Simulation summary

Task: estimate the DFT-r2SCAN result for ZrNb3Si4 [Pm] (at 2 GPa).
Answer: cell parameter a 5.087 Å, b-axis lattice constant 3.737 Å, cell parameter along the c axis 6.608 Å, calculated density 6.375 g/cm3, ⟨dNN⟩ 2.516 Å and mean distance d_avg of the 7 nearest atoms from the Nb site 2.663 Å